First-principles data

Q: What does scalar-relativistic r²SCAN give for the selenium–palladium neutral-atom pair in isolation (lowest electronic state found)?
A: The E<sub>HOMO</sub> at R = 1.4 Å is -5.49 eV, the E<sub>HOMO</sub> at R = 1.5 Å is -5.57 eV, the E<sub>HOMO</sub> at R = 1.6 Å is -5.60 eV, the E<sub>HOMO</sub> at R = 1.8 Å is -5.58 eV and the E<sub>HOMO</sub> at R = 2 Å is -5.53 eV.